Calculated properties

DFT (r2SCAN) predicts that an O atom (bonded to 1 In, 1 Ga and 1 Zn; 3.43 Å from the defect) at interstitial H (charge -1; as H on metal; nearest metals Ga at 1.5 Å, In at 2.3 Å, Ga at 3.4 Å, Ga at 3.7 Å and Zn at 3.8 Å) in a-InGaZnO (In:Ga:Zn = 3:2:1) (remark: such values missed their lab check; a learned potential made the glass; usually not the lowest form at this charge; includes a lasting rearrangement of the glass) has a C_Q(¹⁷O) of 4.96 MHz and a η_Q of 0.62. r2SCAN with semicore states predicts that an O atom (bonded to 1 In and 3 Zn at 1.98 to 2.20 Å) (the lower in coupling of 2 such) in amorphous In-Zn oxide (In:Zn = 1:3) (defect-free, quenched sample 7) (remark: such values missed their lab check; a learned potential made the glass) has a C_Q(¹⁷O) of -1.70 MHz.